Calculated properties

GGA-PBEsol gives V_Pd (q = 0) in CuPt-type PdAg (periodic cell with 32 atoms) a D(E) averaged from about 0.4 eV below to about 0.4 eV above EF of 0.501 states/eV per atom.